Computed values

the gas-phase dissociative electron attachment e⁻ + SnF(NH2)3 → SnF(NH2)2 + NH2⁻ was studied in PBE0-D3(BJ)//ωB97X-D3(BJ) (remark: not checked against measurements), where its thermochemical onset at 0 K equals 2.41 eV. Within ωB97M(2)//PBE0-D3(BJ), the gas-phase reaction IrHCl2 → IrCl + HCl (remark: not checked against measurements; the saddle lies below the separated products) is found to have a single-step enthalpy barrier at 298 K of 139.8 kJ mol⁻¹.